Computed values

When a Zn atom (bonded to 4 O at 2.00 to 2.01 Å) in a-InGaZnO4 model prepared by cooling at 270 K/ps (quenched sample no. 3, free of defects) is calculated with r2SCAN with semicore states (remark: such values missed their lab check; a learned potential made the glass), the C_Q(⁶⁷Zn) is 17.0 MHz.